Calculated properties

PBEsol on r2SCAN+rVV10 geometries gives a free-standing (110) film of 4 cation layers cut from tetragonal (P42/nmc) HfO2 (indexed on a 3.6 × 3.6 × 5.2 Å cell, with 2 × (O replaced by 2 F) on each face per 26 Å² cell) (remark: not checked against measurements; the film left that phase as it relaxed, and what it became depends on the search; the bare film was held to its symmetry) a surface reaction energy for HF on the bare film, per O swapped for 2 F with H$_2$O eliminated (negative if downhill) of -2.976 eV.
r2SCAN on r2SCAN+rVV10 geometries gives a Pca2_1 ZrO$_2$ (011) slab in vacuum (8 cation layers) (polar axis along c, 3 NH$_3$ adsorbed on each surface per 38 Å² cell) (remark: not checked against measurements; includes the effect of the field from its faces' net charge; it may have no barrier to the lower form; rough, as the bare film leaves this phase; only metastable) an adsorption energy per NH$_3$ relative to the bare film (negative if favorable) of -0.623 eV.